Within r2SCAN+rVV10, the (20-1) surface plane of monoclinic C₁₀H₁₀Cl₄MnN₂ (C2/c) (H-terminated, with CH beneath, from the bulk band edges) is found to have an ionization energy of 5.1 eV.

Within DFT-r2SCAN, the (100) surface plane of tetragonal CuSrTeF (P4/nmm) (CuSrTeF-terminated, with CuSrTeF beneath, from the bulk band edges) is found to have an ionization energy of 3.5 eV.

Within DFT-r2SCAN, the (11-1) surface plane of monoclinic AgK₂F₄ (P2₁/c) (KF-terminated, with F, F, KF and 2 Ag beneath, from the bulk band edges) is found to have an ionization energy of 5.7 eV.

The (112) surface plane of tetragonal ZnAg₂SiTe₄ (I-4) (Te-terminated, with 2 Te beneath, from the bulk band edges) was studied in DFT-HSE06, where its ionization energy equals 5.7 eV.